Calculated properties

## indium copper oxide (InCu3O2) (P2)
SevenNet-l3i5 (machine-learned potential) results
remark: doubtful: it relaxed to a cell whose proportions differ from the given one's by over 8%
volume: 14.8 Å³ per atom

## Ga4AlPAs4 (Cm), point defect P_As[0] (site 1 of 4), 30-atom cell, from the pure elements
revPBE+D3(BJ) results
remark: doubtful: it includes the strain energy of another functional's geometry
formation energy: -0.26 eV

## L10 MnGa (P4/mmm), (110) surface, 9.4 Å film
PBE results
calculated band gap: 0.00 eV

## rutile titanium dioxide (110) (P42/mnm), 9.6 Å film
rigid-ion Morse (force field) results
surface energy: 1.71 J/m²
observed: TiO2 (rutile, P42/mnm): mean surface energy 2.2 J/m² (anhydrous surface)

## vanadium osmium germanide (V6OsGe) (Pm-3), point defect Sb_Ge, 1 in 4
PBE results
substitution energy: 0.93 eV

## Au4Al5Zn3 intermetallic (P-42m), point defect V_Al[0] (site 1 of 4), 24-atom cell
r2SCAN results
density of states within about 0.4 eV of the Fermi level: 0.319 states/eV per atom

## Hg2SSe (010) (Cm), 8.5 Å film
PET-OMAD-S (machine-learned potential) results
surface energy: 0.16 J/m²

## In2AlPAs2 (P3m1)
MACE-MPA-0 (machine-learned potential) results
volume: 26.4 Å³ per atom